Simulation summary

With r2SCAN meta-GGA, we obtain for M-type GdTaO4 (space group C2/c, monoclinic) a calculated band gap of 4.6 eV.